Calculated properties

PET-OMat-S (machine-learned potential) gives TiMoC [P3m1] a second-order elastic constant C44 of 65.60 GPa, an isotropic Poisson ratio (VRH) of 0.317, a polycrystalline longitudinal sound velocity of 6.933 km s⁻¹, an aggregate shear-wave velocity VS of 3.590 km s⁻¹ and a θD^el of 513.0 K. EAM (force field) gives Cu2Pt3 [P-3m1] (remark: without LO-TO splitting) a highest phonon wavenumber at q = 0 (without LO–TO splitting) of 238 cm⁻¹. LDA gives GaAlP2 [P3m1] (+2.4% (11-20) biaxial strain) (remark: doubtful) an electron effective mass m* of 0.28 m0. PBEsol predicts that YGaAl2O6 [Cm] (remark: doubtful) has a harmonic mean of the directional hole effective masses of 3.863 m0.